When Pb adatom on free-standing 1H-MoSe2 monolayer with a MoSe_6 vacancy, one Mo removed with all six nearest Se is calculated with r2SCAN+rVV10 (remark: not checked against measurements; the empty opening is metastable; the atom falls into the opening, which then holds it), the energy barrier for passing through the monolayer from the landing site is 0.00 eV. We ran RPBE on r2SCAN+rVV10 geometries on one Sr atom on free-standing monolayer 1H-MoS2 with a vacancy of one Mo and all its six S neighbours (remark: not checked against measurements; the empty opening is metastable; leaving the opening costs more) and found that its energy barrier for passing through the monolayer from the landing site is 1.31 eV. We ran RPBE on r2SCAN+rVV10 geometries on one Ta atom on free-standing monolayer 1H-WS2 with one S vacancy in the upper face (remark: not checked against measurements; from below, a trap on the path costs more to leave) and found that its top-to-bottom penetration barrier (Eb) from the as-landed adsorbed state is 3.85 eV and its permeation barrier through the sheet from the lower side, relative to the adsorption site where the atom lands is 0.73 eV. We ran r2SCAN+rVV10 on one Ti atom on free-standing monolayer 1H-MoS2 with two S vacancies, one in each face and as close as they can be, at 2% biaxial tension (remark: not checked against measurements) and found that its energy barrier for passing through the monolayer from the landing site is 2.78 eV. When one Ni atom on free-standing monolayer h-BN with a single B vacancy, at 6% biaxial tension is calculated with rev-vdW-DF2 on r2SCAN+rVV10 geometries (remark: not checked against measurements; the top is a crossing of two electronic states; leaving the opening costs more), the energy barrier for passing through the monolayer from the landing site is 0.09 eV. When one niobium adatom on free-standing graphene bearing a Stone-Wales defect is calculated with HSE06+rVV10 on r2SCAN+rVV10 geometries (remark: not checked against measurements), the energy barrier for passing through the monolayer from the landing site is 3.74 eV. We ran RPBE on r2SCAN+rVV10 geometries on single Pd atom on free-standing ML 1H-MoS2 with one empty S column (remark: not checked against measurements) and found that its energy barrier for passing through the monolayer from the landing site is 4.16 eV. When single Sc atom on freestanding pristine monolayer TiS2 in the 1T phase is calculated with rev-vdW-DF2 on r2SCAN+rVV10 geometries (remark: not checked against measurements), the energy barrier for passing through the monolayer from the landing site is 2.59 eV. When lone sodium adatom on suspended monolayer 1H-WS2 with a tungsten monovacancy is calculated with RPBE on r2SCAN+rVV10 geometries (remark: not checked against measurements; leaving the opening costs more), the energy barrier for passing through the monolayer from the landing site is 1.24 eV. When one Ti atom on free-standing monolayer 1H-MoSe2 with two Se vacancies, one in each face and as close as they can be is calculated with HSE06+rVV10 on r2SCAN+rVV10 geometries (remark: not checked against measurements; leaving the opening costs more), the energy barrier for passing through the monolayer from the landing site is 2.28 eV. When one K atom on free-standing monolayer h-BN with a four-atom hole (one N and its three neighbours) is calculated with rev-vdW-DF2 on r2SCAN+rVV10 geometries (remark: not checked against measurements; leaving the opening costs more), the energy barrier for passing through the monolayer from the landing site is 0.55 eV. We ran rev-vdW-DF2 on r2SCAN+rVV10 geometries on one iridium atom on free-standing monolayer 1H-MoS2 with oxygen in place of one sulfur of the upper face (remark: not checked against measurements) and found that its top-to-bottom penetration barrier (Eb) from the as-landed adsorbed state is 2.30 eV and its permeation barrier through the sheet from the lower side, relative to the adsorption site where the atom lands is 2.85 eV. When one Ni atom on free-standing pristine monolayer InSe is calculated with rev-vdW-DF2 on r2SCAN+rVV10 geometries (remark: not checked against measurements; a trap on the path costs more to leave), the energy barrier for passing through the monolayer from the landing site is 0.78 eV. We ran rev-vdW-DF2 on r2SCAN+rVV10 geometries on a single Ta adatom on free-standing monolayer h-BN with one B monovacancy under 6% biaxial tensile strain (remark: not checked against measurements) and found that its energy barrier for passing through the monolayer from the landing site is 0.05 eV. When a single Li adatom on freestanding graphene with one C vacancy, lattice expanded 6% in both in-plane directions is calculated with rev-vdW-DF2 on r2SCAN+rVV10 geometries (remark: not checked against measurements; leaving the opening costs more), the energy barrier for passing through the monolayer from the landing site is 1.17 eV. We ran rev-vdW-DF2 on r2SCAN+rVV10 geometries on one Mo atom on free-standing monolayer 1H-MoTe2 with one Mo vacancy (remark: not checked against measurements; a trap on the path costs more to leave; leaving the opening costs more) and found that its energy barrier for passing through the monolayer from the landing site is 0.36 eV. We ran r2SCAN+rVV10 on isolated Cu atom on defective free-standing ML 1H-MoS2 (one V_S, upper S sublayer) (remark: not checked against measurements) and found that its top-to-bottom penetration barrier (Eb) from the as-landed adsorbed state is 4.88 eV and its permeation barrier through the sheet from the lower side, relative to the adsorption site where the atom lands is 3.93 eV. When single Re atom on unsupported graphene with a six-carbon pore, one hexagon in size, whose 6 pore-edge atoms are substituted by O is calculated with r2SCAN+rVV10 (remark: not checked against measurements), the energy barrier for passing through the monolayer from the landing site is 0.30 eV. When one Cr atom on free-standing single-layer 1H-MoS2 with a lone substitutional Re on one Mo position is calculated with HSE06+rVV10 on r2SCAN+rVV10 geometries (remark: not checked against measurements; the top is a crossing of two electronic states; assumes that the spin changes freely), the energy barrier for passing through the monolayer from the landing site is 2.43 eV. We ran RPBE on r2SCAN+rVV10 geometries on single Bi atom on freestanding 1H-phase WSe2 monolayer with both Se atoms removed from each of two neighbouring columns (remark: not checked against measurements; leaving the opening costs more) and found that its energy barrier for passing through the monolayer from the landing site is 2.70 eV. When one Mo atom on free-standing monolayer h-BN with a V_B + 3 O complex (single B vacancy, 3 rim atoms replaced by O) is calculated with HSE06+rVV10 on r2SCAN+rVV10 geometries (remark: not checked against measurements; assumes that the spin changes freely), the energy barrier for passing through the monolayer from the landing site is 3.38 eV. We ran HSE06+rVV10 on r2SCAN+rVV10 geometries on isolated Mg atom on defective free-standing ML 1H-WSe2 (one V_Se, upper Se sublayer) (remark: not checked against measurements; the top is a crossing of two electronic states) and found that its top-to-bottom penetration barrier (Eb) from the as-landed adsorbed state is 4.55 eV and its permeation barrier through the sheet from the lower side, relative to the adsorption site where the atom lands is 3.22 eV. When one Fe atom on free-standing monolayer 1H-WS2 with two neighbouring empty S columns is calculated with r2SCAN+rVV10 (remark: not checked against measurements; assumes that the spin changes freely), the energy barrier for passing through the monolayer from the landing site is 2.33 eV. When one Pb atom on free-standing monolayer h-BN with a single B vacancy is calculated with RPBE on r2SCAN+rVV10 geometries (remark: not checked against measurements; leaving the opening costs more), the energy barrier for passing through the monolayer from the landing site is 4.47 eV.